According to r2SCAN, cubic Ag1 Cd1 Hg1 Y1 (space group F-43m, cubic) has a theoretical energy gap of 0.00 eV.

At the r2SCAN level, tetragonal Fe1 In3 Sc4 (space group P4/mmm, tetragonal) shows a worst-axis ρ0λ of 188 ×10⁻¹⁶ Ω m².